DFT results

Q: What does r²SCAN+rVV10 give for the removal of one surface atom as Zr(g) on S-covered ZrN(100) at a coverage of 19.1 S atoms/nm², starting from the clean surface (cell area 0.84 nm²) (remark: not checked against measurements; a rebuilt layer, which a real surface needn't reach; an upper bound; its electronic state is in doubt; the slab may be too thin)?
A: The removal energy at the easiest site found, with any ligands taken from the surface is 11.59 eV.

Task: estimate the BEEF-vdW on rev-vdW-DF2 geometries result for an ordered monolayer of the thiol C6H5F9S (R-SH → RS* + H*, R = 1H,1H,2H,2H-perfluorohexyl, H* on a surface anion) on uncoated rutile-phase SnO₂(110) (Γ = 1.86 molecules nm⁻², 2/cell) (remark: this kind of calculation missed its lab check; sensitive to the slab's thickness; such changes were mostly too negative).
Answer: work function shift relative to the uncoated surface, from the vacuum potential step in the absence of band bending -0.52 eV

Q: What does GGA-PBEsol give for the Hf interstitial (Hfᵢ) in corundum (aluminum oxide) (ground-state configuration along the migration path) (remark: not checked against measurements)?
A: The charge-state +2 relaxation volume, Fermi level pinned to the valence band edge is 28.0 Å³ and the defect relaxation volume in charge state +2 at E_F = E_CBM is 44.4 Å³.

Task: estimate the HSE result for the Ti-H pair (Ti_Hf–Hᵢ) in ferroelectric orthorhombic hafnia (charge -2, spin 1/2, about C1 symmetry, nucleus: Ti with 7 O at 2.08 to 2.47 Å, part of the defect and with the most spin) (remark: the electron may be partly the host's own).
Answer: spin density integrated over the atom's Voronoi cell 0.920 electrons, integrated s spin density inside the atomic PAW sphere 0.005 electrons, net p-electron spin within the atom's projector augmented-wave sphere 0.006 electrons and N_d↑ − N_d↓ in the atom's PAW sphere 0.886 electrons

Q: What does rev-vdW-DF2 give for the step Pt(CH₂CHCH₂)* + H* ⟶ CH₃CHCH₂* + Pt* on the Pt(111) slab (remark: the saddle is only one stage's, and another may be higher; DFT didn't follow the whole path)?
A: The d(Pt–C) at the transition state for the bond being cleaved is 2.20 Å, the transition-state C–H distance for the bond being formed is 1.55 Å, the imaginary frequency of the transition state (magnitude, rigid slab) is 752 cm-1, the net atomic Bader charges summed over the adsorbate in the transition state is 0.15 e and the E_ZPE(TS) − E_ZPE(IS) is 0.01 eV.

Q: What does harmonic transition-state theory on RPBE//rev-vdW-DF2 give for the reaction TiCpCl3* + SiH3* → TiCpCl2* + SiH3Cl* on Si/Ti-terminated Ti5Si3(0001) (remark: the program warned about an electronic state)?
A: The lg(k_f/s⁻¹) at 200 °C, site-normalised, unit coverages is -12.5, the lg(k_f/s⁻¹) at 300 °C, site-normalised, unit coverages is -8.1 and the lg(k_f/s⁻¹) at 400 °C, site-normalised, unit coverages is -5.0.

Q: What does HISS give for C_i near the interface of nitrided SiO₂ with polar-face 4H-SiC (5.9 Å into the 4H-SiC from interface 1, the Si face, (0001), of 4H-SiC against nitrided SiO2, bonded to 1 C + 2 Si at charge +2, bonded to 1 C + 3 Si at charge -2) (remark: one site in one model; the same calculation in HSE06 missed its lab check)?
A: The trap energy E_T − E_V for the +2/+1 transition, with E_V of 4H-SiC is 1.09 eV and the trap energy E_T − E_V for the +1/0 transition, with E_V of 4H-SiC is 1.81 eV.

Q: What does r²SCAN give for crystalline GaAlAs₂ (P-4m2) with 6.8×10²⁰ cm⁻³ of C impurities at 3.12% As-site occupancy (ordered alloy host at its undoped r2SCAN lattice constants, with a periodic neutral impurity array) (remark: the same calculation in HSE06 missed its lab check)?
A: The SOC-induced change in optical effective mass (undoped host, rigid bands, same hole concentration) is 23 %.

Task: estimate the HSE06 + transition-state theory with a kT/h prefactor result for trivalent Si center back-bonded to two Si atoms and one O atom near the Si(001)/HfSiO₄ interface (0.7 Å into the Si from interface 1, the upper (001) face of Si against HfSiO4, total charge -1, reaction: Si-H → H in one of that atom's back bonds) (remark: one path at one site in one model; a carrier stays in the bands, so the reacting atoms have another charge; this method missed its lab check).
Answer: log10(k_f/s⁻¹) with zero-point energy correction at 125 °C -12.2 and log10(k_f/s⁻¹) with zero-point energy correction at 400 °C -1.7

Task: estimate the r²SCAN+rVV10 result for the band of the Ge-H stretch of GeH2 bonded to Ge and Si (2 modes per cell) at the reacting site after the step Ge2H6(g) → Ge2H5* + H* (at two bonded surface atoms (bare Si and bare Si)) on H-terminated Si(110) (apart from the reaction site) (simulation cell of 1.3 nm²) (remark: not checked against measurements; the product may have lower forms).
Answer: absolute IR intensity A per cell (E-field perpendicular to the surface) 4.3 km/mol

Q: What does r²SCAN molecular dynamics give for the As primary knock-on atom (PKA) in AlAs (aluminum arsenide) [F4̄3m, no. 216] (46.9 eV PKA bonded to 4 Al, 144-atom supercell, 0 K, recoil along [-0.08 -1 -0.75], 33° from the direction to a bonded neighbor, impact parameter 0.6 Å relative to the As atom 4.0 Å ahead, single trajectory)?
A: The time of maximum E_pot is 206.6 fs, the distance between the recoiling atom and its original site at the time of maximum PE is 5.71 Å, the closest approach between any two aluminum atoms in the cell is 2.20 Å, the minimum Al–As pair separation r_min attained in the simulation box is 1.73 Å and the closest approach between any two arsenic atoms in the cell is 1.63 Å.

Q: What does harmonic transition-state theory on RPBE//rev-vdW-DF2 give for the reaction MoH2(EtCp)2* → MoH2(EtCp)* + (EtCp)* on Mo(110) precovered with 9.1 O per nm² (A = 1.75 nm²) (remark: an adsorbate's ring lies on the surface, and has nearly left its metal; may be too fast, as any rise to the separated fragments isn't counted)?
A: The log10(k_f/s⁻¹) at 200 °C is 10.2, the log10(k_f/s⁻¹) at 300 °C is 10.5 and the log10(k_f/s⁻¹) at 400 °C is 10.8.

Task: estimate the HSE06 ΔSCF on r²SCAN+rVV10 geometries result for a C atom (in C2H5; bonded to 3 H and C) of reacted AlEt3 (split into C4H10Al (on Ge) and C2H5 (on Ge)) on bare (100)-oriented germanium surface with asymmetric dimers in a primitive (2×2) pattern (coverage = 0.78/nm2) (remark: its lab check passed, but had no case like this; other products may be lower).
Answer: C 1s binding energy (referenced to the vacuum level of the adsorbate-free surface, calibrated to one measured line) 289.23 eV

Task: estimate the r²SCAN result for an O atom (bonded to 4 In; 3.25 Å from the defect) at an O vacancy holding two H (charge 0; as two H on metals; the missing O was bonded to 3 In; nearest metals In at 2.1 Å, In at 2.2 Å, In at 2.2 Å, In at 3.0 Å and In at 3.4 Å) in amorphous In-Ga-Zn-O (In:Ga:Zn = 4:1:1) (remark: such values missed their lab check; a learned potential made the glass).
Answer: electric quadrupole coupling constant C_Q of the O-17 nucleus -3.15 MHz and η (EFG) 0.71

Task: estimate the HSE result for Ru incorporated on the Al sublattice (Ru_Al) in luzonite Ga₀.₇₅Al₀.₂₅As (alloy with an ordered atomic arrangement).
Answer: 0–0 transition energy for electron capture starting from charge state +1 0.93 eV

Task: estimate the r²SCAN+rVV10//rev-vdW-DF2 result for the reaction Ru(Me-amd)(CO)* → Ru(CO)* + Me-amd* on Al/Ru-terminated RuAl(110) (Me-amd: N,N'-dimethylacetamidinate) (remark: the same calculation in rev-vdW-DF2 missed its lab check; the slab's lower magnetic state isn't used).
Answer: activation energy from the adsorbed reactant 0.71 eV

Q: What does r²SCAN+rVV10 give for a free-standing (-111) film of 6 cation layers cut from monoclinic (P21/c) ZrO2 (bare, doped with 2 Sc for Zr and 1 O vacancy per 44 Å² cell, dopants in the outermost cation layer) (remark: not checked against measurements; the k-mesh can miss a band edge)?
A: The dopant-side surface ionization potential is 6.12 eV, the IP (far surface) is 6.85 eV, the E_EA at the dopant-side face is 2.22 eV, the electron affinity (E_vac − E_C), far face is 2.94 eV and the calculated energy band gap (counting any surface states) is 3.9 eV.

Q: What does r²SCAN+rVV10 give for the band of the C-C stretch of CH3 bonded to C (mixed with the C-C stretch of CH2 bonded to C and Si; one mode per cell) at the reacting site before the step O-H* + O-Si(nPr)Cl2* → (O)2Si(nPr)Cl* + HCl (earlier: Si(nPr)Cl3 binds at O-H and loses Cl as HCl) on amorphous SiO₂ with a surface OH density of 4.1 nm⁻² (simulation cell of 1.5 nm²) (remark: such values missed their lab check in r2SCAN+rVV10; one small patch, and a learned potential made the glass)?
A: The harmonic frequency is 1045 cm-1 and the ν̃_harm with H replaced by ²H is 863 cm-1.

Task: estimate the r²SCAN on r²SCAN+rVV10 geometries result for a vacuum-separated Hf₀.₅Zr₀.₅O₂ (101) slab containing 6 cation planes and constructed from the non-centrosymmetric orthorhombic structure (space group Pca2_1) (polarization along the c axis, alternating Hf/Zr layers, OH⁻ added to the positive side and H⁺ to the negative side, 1 of each per 37 Å² surface cell) (remark: not checked against measurements; the bare film is only metastable).
Answer: E(products) − E(reactants) per pair of charges put on the faces when the bare slab takes up H₂O -2.769 eV

Q: What does PBEsol on HSE06 geometries give for Mn on Ga's site next to interstitial Li in wurtzite GaN [P63mc] (charge 0, spin 5/2, about Cs symmetry, nucleus: Ga with 4 N at 1.90 to 1.96 Å, 3.09 Å from the atom with the most spin, mean of 2 alike)?
A: The C_Q(⁶⁹Ga) is -9.69 MHz and the spin density integrated over the atom's Voronoi cell is 0.018 electrons.

Task: estimate the r²SCAN result for vacancy-mediated migration of Hf in ZrB₂ (zirconium diboride) [P6/mmm, no. 191] (occupying the Zr lattice site, associated with a missing Zr atom) (remark: this method missed its lab check; may not be converged with the cell's size).
Answer: Q at fixed vacancy concentration 6.19 eV

Task: estimate the r²SCAN result for the Ge-Y pair (Ge_Zr–Y_Zr) in m-zirconium dioxide (q = -1) (remark: such values missed their lab check).
Answer: initial-state O 1s core-level binding-energy shift relative to the perfect crystal (single atom 3.1 Å from the defect center, lower value of the 2 inequivalent sites at that distance) -0.43 eV, O 1s BE(defective) − BE(pristine), initial state only, single atom, higher-valued of 2 kinds of site at 3.1 Å from the defect centre -0.05 eV, initial-state O 1s core-level binding-energy shift relative to the perfect crystal (single atom 3.4 Å from the defect center, lower value of the 2 inequivalent sites at that distance) -0.88 eV, O 1s BE(defective) − BE(pristine), initial state only, single atom, higher-valued of 2 kinds of site at 3.4 Å from the defect centre 0.05 eV, initial-state O 1s core-level binding-energy shift relative to the perfect crystal (single atom 3.9 Å from the defect center, lower value of the 2 inequivalent sites at that distance) -0.36 eV and O 1s BE(defective) − BE(pristine), initial state only, single atom, higher-valued of 2 kinds of site at 3.9 Å from the defect centre -0.03 eV

Task: estimate the ωB97M-V/SMD//B3LYP-D4 result for the scission of the Si-N bond of SiF₃-NHSiH₃ (a Si3N4 model cluster) by HF₂⁻ in aqueous solution (6 extra explicit H2O, [etchant] = 1 M, associative pathway) (remark: this method missed its lab check; the change with temperature is unreliable; rough, as its top isn't a saddle; ωB97M-V's Si-N barriers are far below those from measured etch rates).
Answer: Gibbs free energy of activation ΔG‡ at 80 °C for the greatest climb from the reactants or any previously reached minimum 41.4 kJ mol⁻¹ and log10 of the reaction rate per bond in 1/s from the Eyring equation at 80 °C with 1 M etchant 6.7

Q: What does r²SCAN+rVV10 give for Rh_5 on TiN(111):NH, with NH in all sites of the next N layer (remark: an idealized termination; this method missed its lab check; reactions weren't searched for, so a lower one may exist)?
A: The relative energy of the surface-bond-cleaving geometry versus the lowest-lying intact geometry is -2.18 eV.